Simulation summary

crystal, symmetry, case, theory, remark, density of states N(E) averaged over approximately EF ± 0.4 eV [states/eV per atom]
Y6C2N, C2/m, "V_Y^{×} (next to 3 C), calculated in a cell of 36 atoms", r²SCAN, "doubtful: the average over energy may be far from the value at the Fermi level itself, and can even change the other way", 0.689
MgSc2Hf intermetallic, R-3m, "V_Hf^{×}, calculated in a cell of 36 atoms", r²SCAN+rVV10, -, 1.097
W2Mo2GeSi7, P4mm, "V_W^{×} (next to 4 Ge and 6 Si), calculated in a cell of 48 atoms", r²SCAN, -, 0.167
PdAu intermetallic, Pmma, "V_Au^{×}, calculated in a cell of 32 atoms", PBEsol, -, 0.999
TaRhCoZn intermetallic, I-4m2, "Zn_Rh^{×}, calculated in a cell of 32 atoms", PBEsol, -, 0.475
V4AuC2S, P-6m2, "S_Au^{×}, calculated in a cell of 32 atoms", BEEF-vdW, -, 0.697
Zr2NbCN2, P-3m1, "Si_C, 25% Si substitution", MS-PBEl, -, 0.333
zirconium nitride (Zr6N5), C2/m, "F_N (site 1 of 3), substitution level 1/15", PBEsol, -, 0.369